First-principles data

PBE gives cubic perovskite SnCsI3 (-2.4% biaxial strain in the (111) plane) a direction-averaged in-plane stress σ_ip (positive for tension) of -0.466 GPa.
rigid-ion Morse (force field) gives SnTi2O6 (C2, #5) (+2% biaxial strain in the (001) plane, other dimensions held) (remark: doubtful) a direction-averaged in-plane stress σ_ip (positive for tension) of 3.244 GPa.
PBE gives AlLuLa2O6 (R-3, #148) (-2.25% biaxial strain in the (0001) plane) a direction-averaged in-plane stress σ_ip (positive for tension) of -7.291 GPa.
r2SCAN predicts that TaYO4 (I-4m2, #119) (+2.4% biaxial strain in the (001) plane, other dimensions held) has a direction-averaged in-plane stress σ_ip (positive for tension) of 9.428 GPa.
PBE gives GeSi5N8 (Pm) (-4.5% biaxial strain in the (001) plane) a direction-averaged in-plane stress σ_ip (positive for tension) of -21.73 GPa.
LDA predicts that Al2Ga (P-3m1, #164) (-2.4% biaxial strain in the (0001) plane) (remark: doubtful: the k-mesh, or the interpolation on it, may be too coarse) has a direction-averaged in-plane stress σ_ip (positive for tension) of -2.782 GPa.
PBE+D4 predicts that Zn3Ag (P-6m2, #187) (+2.4% biaxial strain in the (0001) plane) has a direction-averaged in-plane stress σ_ip (positive for tension) of 3.574 GPa.
PBEsol gives MoWO6 (P4mm) (-1.2% biaxial strain in the (110) plane) a direction-averaged in-plane stress σ_ip (positive for tension) of -5.551 GPa.
PBEsol predicts that Nb2Ta2HfN5 (I4mm, #107) (-0.8% biaxial strain in the (001) plane) has a direction-averaged in-plane stress σ_ip (positive for tension) of -7.056 GPa.
r2SCAN+rVV10 gives W4S3Se2Te3 (Pm) (+3% biaxial strain in the (001) plane, other dimensions held) a direction-averaged in-plane stress σ_ip (positive for tension) of 5.933 GPa.
PBEsol predicts that HfTiO4 (Pmn21) (-3.6% biaxial strain in the (010) plane) has a direction-averaged in-plane stress σ_ip (positive for tension) of -5.283 GPa.
PBE gives InAl2Ni (P2/m, #10) (+1.2% biaxial strain in the (001) plane) a direction-averaged in-plane stress σ_ip (positive for tension) of 1.565 GPa.
LDA gives zinc-blende ZnS (F-43m, #216) (+2.4% biaxial strain in the (001) plane) (remark: doubtful) a direction-averaged in-plane stress σ_ip (positive for tension) of 2.074 GPa.
r2SCAN gives Sn8AuNi (C222, #21) (-2% biaxial strain in the (001) plane) a direction-averaged in-plane stress σ_ip (positive for tension) of -3.198 GPa.
PBEsol predicts that Pt2ZnAg (P4/mmm) (-2% biaxial strain in the (001) plane) has a direction-averaged in-plane stress σ_ip (positive for tension) of -4.182 GPa.
PBEsol predicts that Ti2FeS4 (C2/m, #12) (+3% biaxial strain in the (001) plane) has a direction-averaged in-plane stress σ_ip (positive for tension) of 6.794 GPa.